Calculated properties

With LAK on r2SCAN geometries, we obtain for an O atom (bonded to 2 In and 2 Ga; 3.30 Å from the defect) at an O vacancy holding two H (charge +2; as one H on metal and a hydroxyl; the missing O was bonded to 1 In, 1 Ga and 2 Zn; nearest metals Ga at 1.8 Å, Zn at 2.1 Å, In at 2.3 Å, Zn at 2.5 Å and Zn at 3.3 Å) in a-InGaZnO4 (cooling rate 270 K/ps) (remark: such values missed their lab check; a learned potential made the glass) a NQCC C_Q for ¹⁷O of 2.46 MHz.